Simulation summary

1. BeTe (space group F-43m), intrinsic stacking fault on (111): DFT (r2SCAN) fault energy per unit area 27.6 mJ/m², unrelaxed fault energy 29.6 mJ/m²